Calculated properties

Crystal  Space group  Case  Functional  Seebeck coefficient S at T = 600 K and doping concentration 1e+18 cm⁻³ [μV K⁻¹]  Seebeck coefficient S at T = 600 K and doping concentration 1e+19 cm⁻³ [μV K⁻¹]  Seebeck coefficient S at T = 600 K and doping concentration 1e+20 cm⁻³ [μV K⁻¹]  Seebeck coefficient S at T = 600 K and doping concentration 1e+21 cm⁻³ [μV K⁻¹]
Rh3InPbS2  R-3m  holes  HSE06 + SOC  -20  -20  -17  28
orthorhombic CsAuF4 (cesium tetrafluoroaurate)  No. 71  p-type conduction  HSE06 + SOC  729  531  332  133
tetragonal ordered CdSe0.5S0.5  No. 115  p-type conduction  r2SCAN + SOC  640  443  256  116
rhombohedral ThNF (thorium nitride fluoride)  No. 166  p-type conduction  r2SCAN + SOC  703  505  307  113